Computed values

At the DFT (r2SCAN) level, a (11-20)-oriented surface of SrAs2O6 (space group P-31m, #162) (terminated by 2 O, with O beneath) shows an occupied surface-state energy referenced to the valence band top of 0.48 eV, a depth of empty surface states below the conduction band minimum of 0.19 eV and a mean of the two principal surface stresses (tension positive) of 1.4 N/m.
According to r²SCAN+U, a (111)-oriented surface of Mg2NiO3 (magnesium nickel oxide) (space group C2/m, #12) (MgNiO2-terminated, with Mg2O2 beneath) has an occupied surface-state energy referenced to the valence band top of 0.15 eV, a depth of empty surface states below the conduction band minimum of 0.98 eV and a mean of the two principal surface stresses (tension positive) of 1.7 N/m.
According to r²SCAN+U, the (001) surface of NiV2O6·4H2O (space group C2/c) (ending in H over O (out of VO2H2), O, VOH2 (out of VO2H2) and 2 O) has an occupied surface-state energy referenced to the valence band top of 0.11 eV and a mean of the two principal surface stresses (tension positive) of 0.2 N/m.
According to r²SCAN+rVV10, a (10-11)-oriented surface of ZnTe (zinc telluride) (space group P6422, #181) (terminated by a half layer of Zn, with Zn and Te beneath) has an occupied surface-state energy referenced to the valence band top of 0.13 eV and a mean of the two principal surface stresses (tension positive) of 0.1 N/m.
According to DFT (r2SCAN), a (0001)-oriented surface of NASICON-type calcium titanium phosphate (Ti-terminated, with 3 O beneath) has an occupied surface-state energy referenced to the valence band top of 0.22 eV and a mean of the two principal surface stresses (tension positive) of -1.5 N/m.
According to DFT (r2SCAN), a (010)-oriented surface of AlZn2O2N (space group Cmc21, #36) (AlN-terminated, with Zn2O2 beneath) has an occupied surface-state energy referenced to the valence band top of 0.60 eV and a mean of the two principal surface stresses (tension positive) of -1.5 N/m.
At the DFT (r2SCAN) level, a (010)-oriented surface of Li3TaO4 (lithium orthotantalate) (space group Pmn21, #31) (terminated by 2 Li, with 2 O beneath) shows an occupied surface-state energy referenced to the valence band top of 0.17 eV, a depth of empty surface states below the conduction band minimum of 0.17 eV and a mean of the two principal surface stresses (tension positive) of -0.2 N/m.
According to DFT (r2SCAN), a (100)-oriented surface of alpha-Al2Ca3N4 (Ca-terminated, with N beneath) has an occupied surface-state energy referenced to the valence band top of 0.35 eV, a depth of empty surface states below the conduction band minimum of 0.80 eV and a mean of the two principal surface stresses (tension positive) of 1.6 N/m.
At the r²SCAN+U level, a (11-20)-oriented surface of grattarolaite (Fe3O7P) (terminated by a half layer of FeO, with a half layer of FeO and O beneath) shows an occupied surface-state energy referenced to the valence band top of 0.31 eV, a depth of empty surface states below the conduction band minimum of 0.47 eV and a mean of the two principal surface stresses (tension positive) of -0.8 N/m.
According to DFT (r2SCAN), a (100)-oriented surface of SrS3 (strontium trisulfide) (space group P-421m, #113) (S-terminated, with SrS beneath) has an occupied surface-state energy referenced to the valence band top of 0.33 eV and a mean of the two principal surface stresses (tension positive) of 0.5 N/m.
At the DFT (r2SCAN) level, the (100) surface of CuNb2O6 (space group Pbcn) (ending in half a plane of Cu over O) shows an occupied surface-state energy referenced to the valence band top of 0.31 eV and a mean of the two principal surface stresses (tension positive) of -2.0 N/m.
At the r²SCAN+rVV10 level, the (10-10) surface of Rb6HgSe4 (space group P63mc) (ending in 2 Rb over Se) shows an occupied surface-state energy referenced to the valence band top of 0.40 eV and a mean of the two principal surface stresses (tension positive) of 0.0 N/m.
At the DFT (r2SCAN) level, a (100)-oriented surface of ScCaS2F (space group P4/nmm, #129) (ScCaS2F-terminated, with ScCaS2F beneath) shows an occupied surface-state energy referenced to the valence band top of 0.11 eV and a mean of the two principal surface stresses (tension positive) of 1.0 N/m.
According to DFT (r2SCAN), the (100) surface of Ba2Si5N8 (space group Pmn21) (ending in half a plane of Si2N4 over Ba2Si3N4) has an occupied surface-state energy referenced to the valence band top of 0.17 eV, a depth of empty surface states below the conduction band minimum of 0.51 eV and a mean of the two principal surface stresses (tension positive) of -0.2 N/m.
At the DFT (r2SCAN) level, a (112)-oriented surface of Hf3Ba8Sb4O24 (space group I4/mmm, #139) (terminated by a half layer of Sb, with Ba4O12 beneath) shows an occupied surface-state energy referenced to the valence band top of 0.47 eV and a mean of the two principal surface stresses (tension positive) of 0.1 N/m.
According to DFT (r2SCAN), a (10-1)-oriented surface of Y3In5S12 (yttrium indium sulfide) (space group P21/m, #11) (terminated by a half layer of Y, with InS beneath) has an occupied surface-state energy referenced to the valence band top of 0.30 eV, a depth of empty surface states below the conduction band minimum of 0.26 eV and a mean of the two principal surface stresses (tension positive) of -0.3 N/m.
At the DFT (r2SCAN) level, the (11-1) surface of MgGa2F6 (space group C2/c) (ending in F (out of MgF) over Mg (out of MgF) and 3 F) shows an occupied surface-state energy referenced to the valence band top of 0.16 eV and a mean of the two principal surface stresses (tension positive) of 0.2 N/m.
At the DFT (r2SCAN) level, the (010) surface of Y2Mo4O15 (space group P21/c) (ending in O over O, O, Mo, O and O) shows an occupied surface-state energy referenced to the valence band top of 0.24 eV and a mean of the two principal surface stresses (tension positive) of 0.1 N/m.
At the DFT (r2SCAN) level, a (3-2-12)-oriented surface of Sr6CaZrB6O18 (space group R-3, #148) (O-terminated, with O beneath) shows an occupied surface-state energy referenced to the valence band top of 0.37 eV, a depth of empty surface states below the conduction band minimum of 0.12 eV and a mean of the two principal surface stresses (tension positive) of 0.3 N/m.
According to DFT (r2SCAN), a (10-1)-oriented surface of phase Egg (AlSiO4H) (O-terminated, with H beneath) has an occupied surface-state energy referenced to the valence band top of 0.36 eV, a depth of empty surface states below the conduction band minimum of 0.66 eV and a mean of the two principal surface stresses (tension positive) of 0.3 N/m.
At the DFT (r2SCAN) level, a (331)-oriented surface of Rb2SiF6 (rubidium hexafluorosilicate) (space group Fm-3m, #225) (terminated by 2 F, with Rb beneath) shows an occupied surface-state energy referenced to the valence band top of 0.45 eV and a mean of the two principal surface stresses (tension positive) of 0.1 N/m.
At the DFT (r2SCAN) level, a (102)-oriented surface of ZrCuSiAs-type ZnLaAsO (ZnO-terminated, with As beneath) shows an occupied surface-state energy referenced to the valence band top of 0.19 eV and a mean of the two principal surface stresses (tension positive) of 1.3 N/m.
At the DFT (r2SCAN) level, a (110)-oriented surface of K3AuSn4 intermetallic (space group Pmmn, #59) (terminated by a half layer of K, with K and Sn beneath) shows an occupied surface-state energy referenced to the valence band top of 0.14 eV and a mean of the two principal surface stresses (tension positive) of 0.1 N/m.
At the DFT (r2SCAN) level, a (01-1)-oriented surface of ZnP4O11 (zinc ultraphosphate) (space group P-1, #2) (terminated by O (out of 3 O), with 2 O (out of 3 O) and O beneath) shows an occupied surface-state energy referenced to the valence band top of 0.92 eV, a depth of empty surface states below the conduction band minimum of 1.46 eV and a mean of the two principal surface stresses (tension positive) of 0.3 N/m.
At the DFT (r2SCAN) level, a (10-14)-oriented surface of TlBe2BO3F2 (space group R32, #155) (O-terminated, with Be beneath) shows an occupied surface-state energy referenced to the valence band top of 0.36 eV and a mean of the two principal surface stresses (tension positive) of 0.1 N/m.
According to DFT (r2SCAN), a (001)-oriented surface of Gd2W4O15 (gadolinium tungsten oxide) (space group P-1, #2) (terminated by 2 O, with 2 W beneath) has an occupied surface-state energy referenced to the valence band top of 0.47 eV and a mean of the two principal surface stresses (tension positive) of 1.6 N/m.
At the DFT (r2SCAN) level, a (100)-oriented surface of Cs3TbF6 (cesium terbium fluoride) (space group Fm-3m, #225) (terminated by a half layer of Cs, with F beneath) shows an occupied surface-state energy referenced to the valence band top of 0.18 eV and a mean of the two principal surface stresses (tension positive) of 0.0 N/m.
According to DFT (r2SCAN), a (101)-oriented surface of HgBeS2 (mercury beryllium sulfide) (space group I-42d, #122) (terminated by a half layer of S, with Hg beneath) has an occupied surface-state energy referenced to the valence band top of 0.80 eV and a mean of the two principal surface stresses (tension positive) of -0.1 N/m.
At the DFT (r2SCAN) level, the (100) surface of defect chalcopyrite ZnGa2S4 (space group I-4) (ending in half a plane of S over ZnGa2) shows an occupied surface-state energy referenced to the valence band top of 0.88 eV and a mean of the two principal surface stresses (tension positive) of 0.0 N/m.
According to r²SCAN+U, a (110)-oriented surface of CaV2O4 (calcium vanadium oxide) (space group C2221, #20) (O-terminated, with 2 V beneath) has an occupied surface-state energy referenced to the valence band top of 0.42 eV and a mean of the two principal surface stresses (tension positive) of 0.1 N/m.
At the DFT (r2SCAN) level, the (001) surface of EuMoO4F (space group P21/c) (ending in O over F (out of OF), O (out of OF) and Mo) shows an occupied surface-state energy referenced to the valence band top of 0.50 eV and a mean of the two principal surface stresses (tension positive) of 0.6 N/m.
At the r²SCAN+U level, a (100)-oriented surface of VBaOF4 (space group Fdd2, #43) (terminated by OF (out of OF3), with 2 F (out of OF3) and Ba2V2F2 beneath) shows an occupied surface-state energy referenced to the valence band top of 0.55 eV and a mean of the two principal surface stresses (tension positive) of 0.7 N/m.